transition state of the gas-phase protolysis Ir(EtCp)(cod) + HI → Ir(cod)I + EtCpH, singlet path; EtCpH: 1-ethylcyclopentadiene, cod: 1,5-cyclooctadiene by ωB97X-D3(BJ) => Ir-C distance (breaking bond) 2.20 Å, Ir-C Mayer bond order (breaking bond) 1.85, H-I distance (breaking bond) 2.41 Å, H-I Mayer bond order (breaking bond) 0.27, Ir-I distance (forming bond) 4.03 Å, Ir-I Mayer bond order (forming bond) 0.10
the gas-phase ligand exchange Ir(C2H4)2Cp + Al(CH3)3 → Ir(C2H4)2(CH3) + Al(CH3)2Cp by ωB97X-D3(BJ) => Ir-C distance (reacting bond in the first reactant) 2.19 Å, Ir-C Mayer bond order (reacting bond in the first reactant) 1.98, Hirshfeld charge on the Ir in the first reactant 0.20 e, Al-C distance (reacting bond in the second reactant) 1.96 Å, Al-C Mayer bond order (reacting bond in the second reactant) 1.05, Hirshfeld charge on the Al in the second reactant 0.59 e
the transition state of the gas-phase silylation Ir(EtCp)(chd) + SiH4 → Ir(SiH3)(chd) + EtCpH, singlet path; EtCpH: 1-ethylcyclopentadiene, chd: 1,3-cyclohexadiene by ωB97X-D3(BJ) => Ir-C distance (breaking bond) 2.10 Å, Ir-C Mayer bond order (breaking bond) 1.52, H-Si distance (breaking bond) 2.46 Å, H-Si Mayer bond order (breaking bond) 0.11, Ir-Si distance (forming bond) 2.38 Å, Ir-Si Mayer bond order (forming bond) 0.85
reactant complex of the gas-phase protolysis Ir(C2H4)2Cp + HCl → Ir(C2H4)2Cl + CpH, spin singlet by ωB97X-D3(BJ) => Ir-C distance (bond that the reaction breaks) 2.21 Å, Ir-C Mayer bond order (bond that the reaction breaks) 1.98, H-Cl distance (bond that the reaction breaks) 1.31 Å, H-Cl Mayer bond order (bond that the reaction breaks) 0.88, Ir-Cl distance (bond that the reaction forms) 3.79 Å, Ir-Cl Mayer bond order (bond that the reaction forms) 0.03
reactant complex of the gas-phase ligand exchange Ir(MeCp)(chd) + AlCl3 → Ir(chd)Cl + Al(MeCp)Cl2, singlet; chd: 1,3-cyclohexadiene by ωB97X-D3(BJ) => Ir-C distance (bond that the reaction breaks) 2.20 Å, Ir-C Mayer bond order (bond that the reaction breaks) 1.92, Al-Cl distance (bond that the reaction breaks) 2.11 Å, Al-Cl Mayer bond order (bond that the reaction breaks) 1.15, Ir-Cl distance (bond that the reaction forms) 5.08 Å, Ir-Cl Mayer bond order (bond that the reaction forms) 0.00
the gas-phase ligand exchange Ir(acac)(CO)2 + Al(C2H5)3 → Ir(C2H5)(CO)2 + Al(C2H5)2(acac), acac: acetylacetonate by ωB97X-D3(BJ) => Ir-C distance (new bond in the first product) 2.08 Å, Ir-C Mayer bond order (new bond in the first product) 0.79, Hirshfeld charge on the Ir in the first product -0.02 e, Al-O distance (new bond in the second product) 1.85 Å, Al-O Mayer bond order (new bond in the second product) 1.35, Hirshfeld charge on the Al in the second product 0.49 e
product complex of the gas-phase protolysis Ir(MeCp)(chd) + N2H4 → Ir(NH2NH)(chd) + MeCpH, singlet; MeCpH: 1-methylcyclopentadiene, chd: 1,3-cyclohexadiene by ωB97X-D3(BJ) => Ir-C distance (bond that the reaction breaks) 2.18 Å, Ir-C Mayer bond order (bond that the reaction breaks) 1.21, H-N distance (bond that the reaction breaks) 2.42 Å, H-N Mayer bond order (bond that the reaction breaks) 0.00, Ir-N distance (bond that the reaction forms) 2.07 Å, Ir-N Mayer bond order (bond that the reaction forms) 1.18
the transition state of the gas-phase protolysis Ir(MeCp)(chd) + N2H4 → Ir(NH2NH)(chd) + MeCpH, singlet path; MeCpH: 1-methylcyclopentadiene, chd: 1,3-cyclohexadiene by ωB97X-D3(BJ) => Ir-C distance (breaking bond) 2.39 Å, Ir-C Mayer bond order (breaking bond) 0.83, H-N distance (breaking bond) 1.29 Å, H-N Mayer bond order (breaking bond) 0.38, Ir-N distance (forming bond) 2.09 Å, Ir-N Mayer bond order (forming bond) 0.94
gaseous IrMeF⁻, singlet, rearranged, anion of: fluoro(methyl)iridium by ωB97X-D3(BJ) (remark: a ground state's spin is unsure) => Ir-C distance 1.825 Å, Ir-F distance 2.024 Å
product complex of the gas-phase protolysis Ir(MeCp)(chd) + HI → Ir(chd)I + MeCpH, singlet; MeCpH: 1-methylcyclopentadiene, chd: 1,3-cyclohexadiene by ωB97X-D3(BJ) => Ir-C distance (bond that the reaction breaks) 2.14 Å, Ir-C Mayer bond order (bond that the reaction breaks) 2.16, H-I distance (bond that the reaction breaks) 2.76 Å, H-I Mayer bond order (bond that the reaction breaks) 0.00, Ir-I distance (bond that the reaction forms) 2.66 Å, Ir-I Mayer bond order (bond that the reaction forms) 0.77
gas-phase ligand exchange Ir(EtCp)(chd) + Al(CH3)3 → Ir(CH3)(chd) + Al(EtCp)(CH3)2, chd: 1,3-cyclohexadiene by ωB97X-D3(BJ) => Ir-C distance (reacting bond in the first reactant) 2.19 Å, Ir-C Mayer bond order (reacting bond in the first reactant) 2.12, Hirshfeld charge on the Ir in the first reactant 0.15 e, Al-C distance (reacting bond in the second reactant) 1.96 Å, Al-C Mayer bond order (reacting bond in the second reactant) 1.05, Hirshfeld charge on the Al in the second reactant 0.59 e
the product complex of the gas-phase protolysis Ir(EtCp)(chd) + CH3OH → Ir(CH3O)(chd) + EtCpH, singlet; EtCpH: 1-ethylcyclopentadiene, chd: 1,3-cyclohexadiene by ωB97X-D3(BJ) => Ir-C distance (bond that the reaction breaks) 2.21 Å, Ir-C Mayer bond order (bond that the reaction breaks) 1.11, H-O distance (bond that the reaction breaks) 4.60 Å, H-O Mayer bond order (bond that the reaction breaks) 0.00, Ir-O distance (bond that the reaction forms) 1.94 Å, Ir-O Mayer bond order (bond that the reaction forms) 0.79
post-reaction complex of the silylation Ir(CH2CHCH2)(CO)3 + Si2H6 → Ir(SiH3)(CO)3 + SiH3CH2CHCH2 in the gas phase, spin singlet by ωB97X-D3(BJ) => Ir-C distance (bond that the reaction breaks) 2.17 Å, Ir-C Mayer bond order (bond that the reaction breaks) 1.23, Si-Si distance (bond that the reaction breaks) 4.96 Å, Si-Si Mayer bond order (bond that the reaction breaks) 0.00, Ir-Si distance (bond that the reaction forms) 2.42 Å, Ir-Si Mayer bond order (bond that the reaction forms) 0.79
gaseous Ir(C2H4)⁺, triplet, cation of: (ethylene)iridium by ωB97X-D3(BJ) => Ir-C distance (center to ligand) 2.088 Å
reactant complex of the gas-phase protolysis Ir(MeCp)(chd) + HCOOH → Ir(HCOO)(chd) + MeCpH, singlet; MeCpH: 1-methylcyclopentadiene, chd: 1,3-cyclohexadiene by ωB97X-D3(BJ) => Ir-C distance (bond that the reaction breaks) 2.18 Å, Ir-C Mayer bond order (bond that the reaction breaks) 2.10, H-O distance (bond that the reaction breaks) 0.99 Å, H-O Mayer bond order (bond that the reaction breaks) 0.88, Ir-O distance (bond that the reaction forms) 3.51 Å, Ir-O Mayer bond order (bond that the reaction forms) 0.00
transition state of the gas-phase ligand exchange Ir(EtCp)(cod) + Al(CH3)3 → Ir(CH3)(cod) + Al(EtCp)(CH3)2, singlet path, step 1 of 2; cod: 1,5-cyclooctadiene by ωB97X-D3(BJ) => Ir-C distance (bond that the reaction breaks) 2.18 Å, Ir-C Mayer bond order (bond that the reaction breaks) 1.47, Al-C distance (bond that the reaction breaks) 1.99 Å, Al-C Mayer bond order (bond that the reaction breaks) 0.90, Ir-C distance (bond that the reaction forms) 2.74 Å, Ir-C Mayer bond order (bond that the reaction forms) 0.21